Calculated properties

At the r2SCAN meta-GGA level, Hf₂WIn (P4/mmm, tetragonal) shows an average Bader charge of Hf of 1.17 e, an average Bader charge of W of -1.42 e and an average Bader charge of In of -0.93 e.

According to r2SCAN meta-GGA, ordered SrAgAs₀.₅P₀.₅ (P-6m2, hexagonal) has an elastic modulus c11 of 136 GPa, an elastic modulus c12 of 48.5 GPa, an elastic modulus c13 of 26.7 GPa, an elastic modulus c33 of 77.1 GPa and an elastic modulus c44 of 31.4 GPa.

At the r2SCAN meta-GGA level, Na₃NpV₂Se₆ (C2/m, monoclinic) shows a V/N of 22.8 Å3/atom.

At the r2SCAN meta-GGA level, Ni₂PdPt₃ (P4/mmm, tetragonal) shows an imaginary part of the interband dielectric function at 0.5 eV of 114, an imaginary part of the interband dielectric function at 0.75 eV of 69, an imaginary part of the interband dielectric function at 1 eV of 45, an imaginary part of the interband dielectric function at 1.25 eV of 35, an imaginary part of the interband dielectric function at 1.5 eV of 29 and an imaginary part of the interband dielectric function at 2 eV of 20.

At the r2SCAN meta-GGA level, Ca₄Pt₂AgAu (R-3m, rhombohedral) shows an ε1 at 633 nm of -7.0 and an imaginary part of the relative permittivity at 633 nm of 14.

According to HSE06 hybrid DFT, TaNbS4 (Pm) has a computed smallest direct band-gap energy Eg,dir of 0.63 eV.

At the r2SCAN meta-GGA level, MnAuSb (F-43m) shows a d ln M/d ln V of 0.23 and a B of 86.9 GPa.

According to r2SCAN+U+rVV10, Cs3Mo2I9 (P63/mmc) has a net magnetic moment μ of 0.00 μ_B/atom.

According to r2SCAN meta-GGA, CaAg₂Zn₉ (R-3m, rhombohedral) has a bare plasma frequency ωpl of 3.86 eV, a root-mean-square Fermi velocity of 6.30 ×10⁵ m/s, an interconnect figure of merit ρλ of 23.5 ×10⁻¹⁶ Ω m², a lowest Drude plasma frequency of 3.69 eV, a highest plasma frequency ωp in any direction of 3.94 eV and an electrical resistivity times electron mean free path (ρ·λ) for transport along the best axis of 22.3 ×10⁻¹⁶ Ω m².

At the r2SCAN meta-GGA level, RuCu₅Zn₆ (Immm, orthorhombic) shows an imaginary part of the interband dielectric function at 0.5 eV of 97, an imaginary part of the interband dielectric function at 0.75 eV of 73, an imaginary part of the interband dielectric function at 1 eV of 46, an imaginary part of the interband dielectric function at 1.25 eV of 34, an imaginary part of the interband dielectric function at 1.5 eV of 28 and an imaginary part of the interband dielectric function at 2 eV of 16.

According to r2SCAN+rVV10, K₃TbBi₂Te₆ (C2/m, monoclinic) (remark: 4f levels left out) has a hull distance of 4 meV/atom, a ρ_calc of 5.61 g/cm^3 and a formation energy with SOC of -0.993 eV per atom.

According to r2SCAN meta-GGA, Y₃Mg₂Au₄ (Amm2, orthorhombic) has an imaginary part of the interband dielectric function at 0.5 eV of 90, an imaginary part of the interband dielectric function at 0.75 eV of 46, an imaginary part of the interband dielectric function at 1 eV of 31, an imaginary part of the interband dielectric function at 1.25 eV of 23, an imaginary part of the interband dielectric function at 1.5 eV of 17 and an imaginary part of the interband dielectric function at 2 eV of 17.

According to r2SCAN+U+rVV10, NaCuNpBr₆ (P-31c, trigonal) has a Np local moment of 2.99 μ_B.

According to r2SCAN+rVV10, CsKNaBi (P-3m1, trigonal) has an in-plane (ab) hole effective mass of 1.8 m_e and a hole effective mass along the c axis of 4.9 m_e.

According to r2SCAN meta-GGA, Cu5Ag3 (P4/mmm) has an unscreened Drude plasma energy of 8.68 eV, a minimum principal-axis bare plasma energy ħω_p,min of 8.30 eV, a localized surface plasmon resonance quality factor −ε1/ε2 at 633 nm of 2.2, an αs (opaque sample) of 17 %, a visible transmittance T_vis at a film thickness of 10 nm of 43 % and a spectral width of the indefinite-permittivity range of 0.00 eV.

According to r2SCAN+U, β-cobalt pyroarsenate (C2/m, monoclinic) has a hydrostatic pressure coefficient of the energy gap of 9.3 meV/GPa, a computed ∂Eg/∂(ln V) of -1.12 eV, a computed derivative of the smallest direct gap with respect to ln V of -1.49 eV, a d ln M/d ln V of 0.06 and a B of 121 GPa.